Calculated properties

Calculations on the reaction RuCpEt(CO)2 → Ru(C5H5)Et(CO)* + CO (RuCpEt(CO)2 = dicarbonyl(cyclopentadienyl)(ethyl)ruthenium) at a full inhibitor layer of bis(dimethylamino)dimethylsilane (bound by SiMe2(NMe2)2 + H* → SiC4H12N* + C2H7N; 2.1 per nm²), less one molecule per cell, on amorphous SiO2 with 4.1×10¹⁴ OH/cm² (supercell area of 1.45 nm²) with optB88-vdW//r2SCAN+rVV10 (remark: not checked against measurements; a product has no bond to the surface, and might desorb; one patch of a glass that a learned potential made; the reference layer relaxed to a lower form; the slab has a lower form) yield a ΔE_r for forming the adsorbed products from the non-interacting reactants of 1.13 eV and a ΔE_r for non-interacting reactants going to non-interacting products of 1.65 eV.

Calculations on the reaction OctSH → C8H17S* + H* (by S-H scission; OctSH = 1-octanethiol) on amorphous HfO2 with 6.7×10¹⁴ OH/cm² (supercell area of 2.39 nm²) with rev-vdW-DF2//r2SCAN+rVV10 (remark: not checked against measurements; one patch of a glass that a learned potential made; the product is barely a minimum) yield a ΔE_r for forming the adsorbed products from the non-interacting reactants of -0.90 eV.

With HSE06-D3(BJ)//r2SCAN+rVV10, we obtain for the reaction Ru(C6H6)(chd·H)* + H2 → RuH(C6H6)* + chd·H2 on amorphous Al2O3 with 7.2 OH per nm², carrying the product of O-H* + Ru(C6H6)(chd) → O-Ru(C6H6)(chd·H)* (1.11 nm² cell) (remark: not checked against measurements; one patch of a glass that a learned potential made; the slab has a lower form) a ΔE_r for forming the adsorbed products from the non-interacting reactants of 0.35 eV, a ΔE_r for non-interacting reactants going to non-interacting products of 1.24 eV and a ΔE_des (gaseous product) of 0.90 eV.

Calculations on the reaction [C2H5S2]* + Ru(tmm)(CO)3 → [C2H5S2]Ru(tmm)(CO)2* + CO (Ru(tmm)(CO)3 = tricarbonyl(trimethylenemethane)ruthenium) at a full inhibitor layer of 1,2-ethanedithiol (bound by ethanedithiol → C2H5S2* + ½ H2; 3.4 per nm²) on bare TiN(100) slab (supercell area of 1.78 nm²) with rev-vdW-DF2//r2SCAN+rVV10 (remark: not checked against measurements; its electronic state is in doubt; the reference layer relaxed to a lower form) yield a ΔE_r for forming the adsorbed products from the non-interacting reactants of 0.60 eV and a ΔE_r for non-interacting reactants going to non-interacting products of 0.68 eV.

Calculations on the reaction [C8H20NSi]* + Hf(NMe2)4 → NMe2* + [C8H20NSi]Hf(NMe2)3* (Hf(NMe2)4 = tetrakis(dimethylamido)hafnium) at a full inhibitor layer of butyl(dimethylamino)dimethylsilane (bound by SiMe2(nBu)(NMe2) → SiC8H20N* + ½ H2; 1.9 per nm²), less one molecule per cell, on bare Ru(0001) surface (supercell area of 1.57 nm²) with r2SCAN+rVV10 (remark: not checked against measurements) yield a ΔE_r for forming the adsorbed products from the non-interacting reactants of -0.55 eV.

Calculations on the reaction Ru(tmm)(CO)3 → Ru(tmm)(CO)2* + CO* (Ru(tmm)(CO)3 = tricarbonyl(trimethylenemethane)ruthenium) on (2×1)-O/W(110) with 1/2 ML of O at 3-fold sites (supercell area of 1.13 nm²) with r2SCAN+rVV10 (remark: not checked against measurements) yield a ΔE_r for forming the adsorbed products from the non-interacting reactants of -1.45 eV.

Calculations on the reaction 2 PC6H6O3* → PC6H6O2* + PC6H5O3* + HO* at a full inhibitor layer of phenylphosphonic acid (bound by PhPO3H2 → PC6H6O3* + ½ H2; 4.7 per nm²) on bare Cu(111) surface (supercell area of 1.48 nm²) with r2SCAN+rVV10 (remark: this method missed its lab check on layers' densities and losses; other bonds change too; the products may lie far above their lowest places) yield a heat of reaction at the DFT energy level (ΔE), to adsorbed products of 2.16 eV.

Calculations on the reaction N-H* + Ru(EtCp)2 → N-Ru(EtCp)* + EtCpH (Ru(EtCp)2 = bis(ethylcyclopentadienyl)ruthenium) on amorphous Si3N4 bearing 4.3 fluorine atoms and 4.3 NH groups per square nanometer (supercell area of 1.16 nm²) with rev-vdW-DF2//r2SCAN+rVV10 (remark: not checked against measurements; its edge-sharing tetrahedra may be unusually reactive; one patch of a glass that a learned potential made; the slab has a lower form) yield a ΔE_r for forming the adsorbed products from the non-interacting reactants of 0.62 eV, a ΔE_r for non-interacting reactants going to non-interacting products of 2.34 eV and a ΔE_des (gaseous product) of 1.72 eV.